| Formula | Case | Method | Remark | Core-level In 3d binding-energy shift (relative to its element's mean in the defect-free film) [eV] |
|---|---|---|---|---|
| amorphous form of InGaZnO4 | In atom (with a share of the trapped electrons; neighbours O at 2.15, 2.23, 2.31, 2.31 and 2.34 Å; nearest metal In at 2.81 Å; 2.98 Å from the defect) at interstitial H (charge -1; as a hydroxyl; nearest metals Zn at 2.2 Å, Zn at 2.3 Å, Ga at 2.4 Å, In at 2.7 Å and In at 3.0 Å) | LAK ΔSCF on r²SCAN geometries | not checked against measurements; a learned potential made the glass; it may ionize in a larger cell; metals trap two of the electrons, and in HSE06 such forms are almost never as stable as charge +1; includes a lasting rearrangement of the glass; without the cell's charged background, about 0.2 eV higher per unit of positive charge | -0.64 |